Within ωB97M-V//ωB97X-D3(BJ), CO neutral loss (Pd(CO)2⁻ → Pd(CO)⁻, gas phase) (remark: not checked against measurements) is found to have a dissociation energy at 0 K of 1.35 eV.
the gas-phase reaction CoHCl2⁻ → CoCl2 + H⁻ was studied in ωB97M-V//ωB97X-D3(BJ) (remark: not checked against measurements), where its dissociation energy at 0 K equals 3.72 eV.